First-principles data

| Formula | Space group | Case | Theory | Remark | Result |
|---|---|---|---|---|---|
| V_O–N complex near the a-ZrO2/a-Al2O3 interface | - | distance from interface 1 into the amorphous Al2O3: 0.1 Å | DFT (r2SCAN) | one site in one model; a metastable level in HSE06; the glass itself may hold the carrier; a nearby site is lower; a lower state of another sort isn't counted; includes a wider rearrangement of the stack; an unsure charge correction; the same calculation in HSE06 missed its lab check | (+4/+3) charge transition level above the VBM of amorphous ZrO2 0.28 eV |
| an extra In atom in amorphous La2Si2O7 | - | charge +1, Fermi level at mid-gap, mean over cells' lowest sites | r2SCAN+rVV10 on r2SCAN geometries | not checked against measurements; a learned potential made the glass | heat of solution relative to bulk In 0.21 eV; dissolution energy with respect to a free In atom -2.43 eV |
| Zn4SeS3 | P-43m | Ge on S's site, an ordered alloy | r2SCAN with HSE06 band edges | a further charge may be stable | highest thermodynamically stable charge state 4 e; lowest stable charge state q -2 e |
| H transfer to the surface (SiH3CH3* → SiH2CH3* + H*) on the Si-terminated NbSi2(10-12) slab with a preadsorbed I layer of 5.2 atoms nm⁻² | - | surface cell area 1.53 nm² | harmonic transition-state theory on rev-vdW-DF2 | this method missed its lab check on clean surfaces' barriers; the surface itself rearranges; the layer rearranges into a higher form than its reference, and a lower one may exist; any barrier to entering the layer is left out | log₁₀ of the reaction probability per gas-surface collision at 300 °C, without blocking by the layer -0.7 |
| Ga solute atom at the Σ9 (221) symmetric tilt grain boundary about the [1-10] axis in body-centred cubic Mo | - | solute on the Mo site 1.8 Å away from the interface plane, boundary area of 0.89 nm² per solute atom | DFT (r2SCAN) | this method missed its lab check | ΔE_seg (bulk Mo substitutional reference, negative = exothermic segregation) -0.48 eV |
| amorphous ternary oxide containing gallium and zinc in a mole ratio of 1 to 2 | - | Ga atom (bonded to 4 O at 1.82 to 1.92 Å) (the lower in coupling of 2 such), undefected host, quenched structure no. 6 | r2SCAN with semicore states | such values missed their lab check; a learned potential made the glass | ⁷¹Ga quadrupolar coupling constant C_Q -15.6 MHz |
| alpha-quartz SiO2(0001) bearing 9.7 geminal silanol groups per square nanometer | - | C atom (in C4H12N, which has no bond to the surface; bonded to 3 H and C; one of 2 alike) of reacted HNEt2 (turned into C4H12N (with H from the slab, with no bond to the surface)), areal coverage of 0.70 per square nanometer | r2SCAN+rVV10 | other products may be lower | carbon–hydrogen bond length 1.09 angstrom; bond distance R(C–C) 1.51 angstrom; height relative to the topmost heavy atom of the surface before adsorption 2.0 angstrom |
| cleavage of SiH3Cl* into SiH3* + Cl* on a NiSi2(111) slab terminated by Si and pre-covered by 7.8 CO per nm² | - | surface cell area 1.15 nm² | optB88-vdW//rev-vdW-DF2 | the same calculation in rev-vdW-DF2 missed its lab check on clean surfaces' barriers; the surface itself rearranges; the layer rearranges into a lower form than its reference; an adsorbed state may be short-lived; the layer has a lower arrangement that the search missed; counts from the reactant's rearranged layer; the top may be too high, as its layer is in a higher form than the reactant's; the layer is metastable | forward barrier Ea,fwd, referenced to the adsorbed reactant 1.30 eV |
| O vacancy with 2 N in place of 2 O beside it near the interface of amorphous Al2O3 on monolayer MoS2 | - | distance from interface 1 into the amorphous Al2O3: 1.5 Å | TASK | one site in one model; shallow levels aren't counted; includes a wider rearrangement of the stack; a more oxidized form may be more stable; its depth differs with its charge | stable defect charge at EF = EV of 1L-MoS2 3 e; stable charge state with the Fermi level at the conduction band minimum of monolayer MoS2 0.00 e |
| fluorinated monoclinic HfO2(-111) surface (18.3 F/nm²) | - | O atom (bonded to H and C; donating an H bond to F) of intact adsorbed CF3COOH, areal coverage of 0.76 per square nanometer | PBEsol ΔSCF on r2SCAN+rVV10 geometries | not checked against measurements; the surface is metastable, as it has a lower form; a bond of the surface opens | BE(O 1s) − BE(O 1s of O bonded to H and C in gaseous CF3COOH) -0.42 eV |
| amorphous ternary oxide containing indium and gallium in a mole ratio of 1 to 5 | - | O atom (bonded to 3 Ga; 2.42 Å from the defect) (the lower in coupling of 2 such) at an O vacancy with two H 4.2 and 7.2 Å away (charge +2; as one H on metal and a hydroxyl; the missing O was bonded to 3 Ga; the metals nearest to the vacant site are Ga at 1.9 Å, Ga at 2.2 Å, Ga at 2.3 Å, Ga at 3.0 Å and Ga at 3.0 Å) | DFT (r2SCAN) | such values missed their lab check; a learned potential made the glass | C_Q (e²qQ/h) of ¹⁷O 5.45 MHz; EFG asymmetry parameter η 0.57 |
| bare (10-10) face of AlN | - | C atom (in C6H16NSi; bonded to 3 H and C; C-C 1.54 Å; one of 3 alike) of reacted SiH3(NiPr2) (split into C6H16NSi (on Al and N) and H (on Al)), areal coverage of 1.08 per square nanometer | r2SCAN+rVV10 | other products may be lower | shortest C–H bond length 1.09 angstrom; longest C–H bond length 1.11 angstrom; height relative to the topmost heavy atom of the surface before adsorption 2.2 angstrom |
| WOCl4 + In(CH3)3 → WO(CH3)Cl3 + In(CH3)2Cl (gas-phase ligand exchange) | - | - | PW6B95-D3(BJ)//ωB97X-D3(BJ) | not checked against measurements | H(TS) − ΣH(isolated starting reactants) at 298 K for step 2 of 2 on the singlet path -32.0 kJ/mol |
| capacitor at V = 0 (film: wurtzite Al0.67Sc0.33N (0001), both electrodes: TiN (111) with Ti termination) | - | 8 cation planes thick, ordered alloy with zigzag chains of the rarer cation, rock-salt TiN strained to fit the film, single domain, with 1/3 F added for each outermost cation at its top interface | LDA on r2SCAN+rVV10 geometries | not checked against measurements; the electrode is strained by up to 5.6%; an interface reacted; a band edge is near the Fermi level in r2SCAN+rVV10, so carriers may spill into the film | interface-averaged electron Schottky barrier in the up-polarized state minus that in the down-polarized state -0.10 eV |
| nitrogen dangling bond with two Ga neighbours and one Al neighbour plus an added F atom, near the interface of Si3N4 grown on the polar faces of Al0.25Ga0.75N | - | 1.1 Å inside Al0.25Ga0.75N from interface 2, Si3N4/Al0.25Ga0.75N on the (000-1) N face | DFT (r2SCAN) | one site in one model; a lower structure may be missing; the passivant doesn't stay bonded at the defect; the defect moves or rebonds away from this site; a nearby site is lower; a lower state of another sort isn't counted; its depth differs with its charge; the same calculation in HSE06 missed its lab check | ε(0/-1) − E_VBM, Al0.25Ga0.75N 0.38 eV |
| a single Cr adatom on Si(100)-(2×1), with one Cl on each dimer atom | - | - | HSE06+D3(BJ)//r2SCAN+rVV10 | the same calculation in r2SCAN+rVV10 missed its lab check on metal adatoms; the adatom is metastable, as it's lower once it enters or rearranges the surface; may depend on the cell and k-mesh | atomic adsorption energy with respect to the isolated atom (negative means binding) -2.023 eV |